HSE06 gives Al5GaP6 (space group P3m1) a calculated band gap of 2.22 eV. MEAM (force field) gives Al9Ni2Ti (space group P-1) a bulk elastic modulus of 113 GPa.